First-principles data

DFT-r2SCAN run on Mg11CdSb6N18 [P1, triclinic], (111) surface plane (remark: may be polar) finished: surface energy = 1.6 J/m^2
DFT-r2SCAN run on CaAu [Cmcm], (150) surface finished: surface energy = 0.8 J/m^2
DFT-r2SCAN run on SrAgTiTaO6 [R3], (01-12) surface finished: surface energy = 1.1 J/m^2
DFT-r2SCAN run on PtCu [P4/mmm], (101) surface finished: surface energy = 1.6 J/m^2
DFT-r2SCAN run on Li2ZrTeO6 [R3, rhombohedral], (11-26) surface plane finished: surface energy = 1.4 J/m^2
r2SCAN+rVV10 run on Cd5O2(PO4)2 [P21/c], (111) surface (remark: perhaps lowered by a distortion) finished: surface energy = 1.1 J/m^2
DFT-r2SCAN run on CrSn6Ge6Te13 [R3], (12-32) surface finished: surface energy = 0.3 J/m^2
DFT-r2SCAN run on NaLaTi2O6 (sodium lanthanum titanate) [Pmc2_1, orthorhombic], (010) surface plane finished: surface energy = 1.2 J/m^2
r2SCAN+rVV10 run on Cs2CaHgF6 [Fm-3m, cubic], (110) surface plane finished: surface energy = 0.6 J/m^2
r2SCAN+rVV10 run on BaMg2AlSb3 [C2/m, monoclinic], (13-2) surface plane finished: surface energy = 0.6 J/m^2
DFT-r2SCAN run on Li7TlGa8Te16 [P-4, tetragonal], (111) surface plane finished: surface energy = 0.3 J/m^2
DFT-r2SCAN run on Mg3Pt3Au2B [P-62m, hexagonal], (10-10) surface plane finished: surface energy = 1.2 J/m^2
DFT-r2SCAN run on Co3CuSi4 [R3, rhombohedral], (01-12) surface plane, ISPIN = 1 finished: surface energy = 1.4 J/m^2
r2SCAN+rVV10 run on β-caesium tin iodide, (310) surface plane finished: surface energy = 0.2 J/m^2
r2SCAN+rVV10 run on In2Te [P-3m1], (0001) surface finished: surface energy = 0.5 J/m^2
DFT-r2SCAN run on RuSiAsP [Pnma, orthorhombic], (011) surface plane finished: surface energy = 1.4 J/m^2